Within RPBE//rev-vdW-DF2, the dissociation of adsorbed Al(N(CH$_3$)$_2$)3Cl into adsorbed Al(N(CH$_3$)$_2$)3 and adsorbed Cl on Al-terminated D0₂₃-ZrAl$_3$(110) (remark: this method puts whole depositions too far uphill) is found to have an energy of reaction with all species adsorbed separately of -0.61 eV. The reaction O-H* + VCl4 → O-VCl3* + HCl (first ligand exchange) on hydroxylated monoclinic HfO$_2$($\bar{1}$11) with 2.3 terminal and 2.3 bridging OH/nm² (1.31 nm² slab cell) was studied in HSE06-D3(BJ)//r2SCAN+rVV10 (remark: not checked against measurements; other bonds change too), where its reaction energy after desorption of the gaseous product, relative to the separated reactants equals -0.91 eV, its energy of reaction from isolated reactants to adsorbed products, before any product desorbs equals -1.50 eV and its ΔE$_{des}$ of the gaseous product equals 0.59 eV.